Computed values

alpha-CaF$_{2}$, complex of a vacancy on the F sublattice and a vacancy on the F sublattice, charge 0, atom: F with 4 Ca at 2.33 to 2.41 Å, 2.6 Å from the defect | r2SCAN ΔSCF (remark: such values missed their lab check, which had only other elements) | initial-state contribution to the F 1s core-level shift relative to the perfect crystal 0.11 eV
amorphous InGaZnO$_{4}$ with a surface OH density of 6.9 nm⁻², F atom (in a molecule with no bond to the surface; bonded to Xe; accepting an H bond from O; one of 2 alike) of intact adsorbed XeF2, adsorbed at an areal density of 0.86/nm² | r2SCAN ΔSCF on r2SCAN+rVV10 geometries (remark: not checked against measurements; one small patch, and a learned potential made the glass; the surface is metastable, as it has a lower form; at best metastable, as a reacted form is lower) | initial-state contribution to the fluorine 1s chemical shift from fluorine bonded to xenon in XeF$_{2}$ vapour 0.53 eV